DFT results

When germanium impurity atoms dissolved in ScAl (Pm-3m) (rich limits set by the pure elements or spontaneous vacancies, ignoring other compounds) is calculated with RPBE on r²SCAN geometries (remark: the same calculation in r2SCAN missed its lab check; this route is in doubt), the equilibrium activation energy for diffusion by the Sc vacancy mechanism, relative to its most stable site (Sc-rich limit) is 3.97 eV, the equilibrium activation energy for diffusion by the Al vacancy mechanism, relative to its most stable site (Sc-rich limit) is 2.56 eV, the equilibrium activation energy for diffusion by the Sc vacancy mechanism, relative to its most stable site (Al-rich limit) is 1.37 eV and the equilibrium activation energy for diffusion by the Al vacancy mechanism, relative to its most stable site (Al-rich limit) is 3.42 eV.